Computed values

When a substitutional palladium impurity at the nickel site (Pd<sub>Ni</sub>) (4-fold site) in Ca<sub>2</sub>CoNi<sub>3</sub>As<sub>4</sub> (#21) (1 of 9 replaced) is calculated with r2SCAN+rVV10, the density of states within about 0.4 eV of the Fermi level is 0.463 states/eV per atom, the spin polarisation near the Fermi level is -9.23 %, the net spin moment of the cell is 5.416 μB and the largest spin moment on one atom is 1.579 μB.

We ran OFR2 on WMo<sub>2</sub>VS<sub>8</sub> (#156) and found that its density of states within about 0.4 eV of the Fermi level is 0.120 states/eV per atom, its spin polarisation near the Fermi level is -44.97 % and its largest spin moment on one atom is 0.941 μB.

When Zr<sub>4</sub>ZnO<sub>2</sub> (#11) is calculated with LDA, the density of states within about 0.4 eV of the Fermi level is 0.485 states/eV per atom.

When neutral argon at an interstitial site (Ar<sub>i</sub>) in Mg<sub>2</sub>Pt<sub>6</sub>B (#123) (cell size N<sub>atoms</sub> = 36) is calculated with GGA-PBEsol, the density of states within about 0.4 eV of the Fermi level is 0.491 states/eV per atom.

We ran r²SCAN on a neutral Ti interstitial in Ti3N (P6322) (24-atom cell) and found that its density of states within about 0.4 eV of the Fermi level is 0.734 states/eV per atom.

When a neutral vacant iron site (Va<sub>Fe</sub>) in Zr<sub>2</sub>FeAl<sub>3</sub> (#166) (cell size N<sub>atoms</sub> = 24) is calculated with HSEsol, the density of states within about 0.4 eV of the Fermi level is 0.477 states/eV per atom, the spin polarisation near the Fermi level is 16.93 %, the net spin moment of the cell is 6.64 μB and the largest spin moment on one atom is 3.079 μB.

We ran optB86b-vdW on Ni<sub>2</sub>Se<sub>3</sub> (#167) and found that its density of states within about 0.4 eV of the Fermi level is 0.602 states/eV per atom.

When RhPt<sub>2</sub>Ga<sub>2</sub> (#164) is calculated with r²SCAN, the density of states within about 0.4 eV of the Fermi level is 0.232 states/eV per atom.

We ran vdW-DF2 on a neutral vacant palladium site (Va<sub>Pd</sub>) (site 3 of 3) in Ba<sub>2</sub>SrPd<sub>4</sub>Sn<sub>3</sub> (#115) (cell size N<sub>atoms</sub> = 30) and found that its density of states within about 0.4 eV of the Fermi level is 0.661 states/eV per atom.

When neutral interstitial palladium (Pd<sub>i</sub>) in Ba<sub>8</sub>Pd<sub>3</sub>Cu (#166) (cell size N<sub>atoms</sub> = 24) is calculated with GGA-PBEsol, the density of states within about 0.4 eV of the Fermi level is 0.645 states/eV per atom.

When neutral antisite indium on the lanthanum sublattice (In<sub>La</sub>) in La<sub>2</sub>IrIn<sub>8</sub> (#123) (cell size N<sub>atoms</sub> = 33) is calculated with SOGGA, the density of states within about 0.4 eV of the Fermi level is 0.439 states/eV per atom.

We ran GGA-PBEsol on a substitutional iron impurity at the copper site (Fe<sub>Cu</sub>) (4-fold site) in Sr<sub>3</sub>Cu<sub>9</sub>Al<sub>2</sub> (#12) (1 of 18 replaced) and found that its density of states within about 0.4 eV of the Fermi level is 0.483 states/eV per atom, its spin polarisation near the Fermi level is -11.09 % and its largest spin moment on one atom is 2.277 μB.

When a neutral vacant bismuth site (Va<sub>Bi</sub>) in YAuBi<sub>2</sub> (#123) (cell size N<sub>atoms</sub> = 32) is calculated with r²SCAN, the density of states within about 0.4 eV of the Fermi level is 0.429 states/eV per atom.

When a substitutional germanium impurity at the gallium site (Ge<sub>Ga</sub>) in Zr<sub>2</sub>Pt<sub>2</sub>GaAl (#187) (1 of 6 replaced) is calculated with r2SCAN+rVV10+SOC, the density of states within about 0.4 eV of the Fermi level is 0.602 states/eV per atom.

When neutral antisite molybdenum on the sulfur sublattice (Mo<sub>S</sub>) (site 5 of 8) in TaWMo<sub>2</sub>S<sub>8</sub> (#6) (cell size N<sub>atoms</sub> = 24) is calculated with GFN1-xTB (tight binding) (remark: doubtful: it relaxed to a cell whose proportions differ from the given one's by over 8%), the density of states within about 0.4 eV of the Fermi level is 0.424 states/eV per atom.

When Sc<sub>6</sub>ZnSe<sub>5</sub> (#12) is calculated with r²SCAN, the density of states within about 0.4 eV of the Fermi level is 0.391 states/eV per atom.